{"compound": "alpha-sodium vanadium trioxide", "system": "ε_biax = +2% in the (001) plane", "method": "DFT-PBE", "remark": "doubtful", "directionally averaged hole effective mass (harmonic mean) [m_e]": 6.707}
{"compound": "HfZr3S8", "system": "sheet", "method": "DFT-r2SCAN", "directionally averaged hole effective mass (harmonic mean) [m_e]": 0.279}
{"compound": "SrCaTi₂O₆", "space_group": "P4mm", "method": "DFT-r2SCAN", "directionally averaged hole effective mass (harmonic mean) [m_e]": 1.288}
{"compound": "InGaAlP3", "space_group": "Cm", "system": "-3% uniaxial strain along [010]", "method": "DFT-PBE", "directionally averaged hole effective mass (harmonic mean) [m_e]": 0.249, "strain energy [meV atom⁻¹]": 7.457, "stress along the uniaxial loading direction (positive for tension) [GPa]": -3.537}
{"compound": "InAl₂N₃", "space_group": "Cm", "system": "ε_biax = +0.8% in the (100) plane", "method": "DFT-PBE", "remark": "doubtful", "directionally averaged hole effective mass (harmonic mean) [m_e]": 1.143}
{"compound": "Si₂GeO₆", "space_group": "C222", "system": "under uniaxial strain of +2% in the [100] direction", "method": "DFT-PBE", "remark": "doubtful", "directionally averaged hole effective mass (harmonic mean) [m_e]": 2.775}
{"compound": "Sn3PO4F3", "space_group": "R3", "method": "DFT-PBE", "remark": "doubtful", "directionally averaged hole effective mass (harmonic mean) [m_e]": 3.654}
{"compound": "AgLi3H8N4", "space_group": "I-4", "method": "DFT (LDA)", "remark": "doubtful", "directionally averaged hole effective mass (harmonic mean) [m_e]": 2.507}
{"compound": "SnGeO4", "space_group": "P-421m", "method": "DFT-r2SCAN", "directionally averaged hole effective mass (harmonic mean) [m_e]": 1.464}
{"compound": "KLaTi₂O₆", "space_group": "I4̄2m", "method": "DFT-r2SCAN", "remark": "doubtful", "directionally averaged hole effective mass (harmonic mean) [m_e]": 1.270}
{"compound": "AlCu₂InO₄", "space_group": "C2/m", "method": "DFT-PBEsol", "remark": "doubtful", "directionally averaged hole effective mass (harmonic mean) [m_e]": 2.801}
{"compound": "CuGaSTe", "space_group": "I2₁2₁2₁", "system": "ε_biax = -0.8% in the (010) plane", "method": "PBE+D3(BJ)", "remark": "doubtful: the gap is so narrow that the bands may be inverted", "directionally averaged hole effective mass (harmonic mean) [m_e]": 0.119}